Crystal; System; Theory; Remark; 0/-2 CTL referenced to the VBM of amorphous Si3N4 [eV]
interstitial silicon near the interface of SiO2 on Si3N4; depth 6.6 Å in amorphous Si3N4 measured from interface 2, 4 N bonds in the +4 charge state, 1 H + 2 N + 1 Si bonds in the -2 charge state; TASK; "one site in one model; includes a wider rearrangement of the stack; the defect moves or rebonds away from this site; not converged with the cell's size; its depth differs with its charge; the same calculation in HSE06 missed its lab check"; 2.64